{"compound": "chromium molybdenum silver sulfide (CrMoAg6S8)", "space_group": "Amm2, orthorhombic", "method": "r2SCAN", "remark": "doubtful: it includes the strain energy of another functional's geometry", "energy of mixing ΔE_mix (reference states: CrAg3S4 and MoAg3S4, both in space group I-42m) [meV per atom]": -31.99}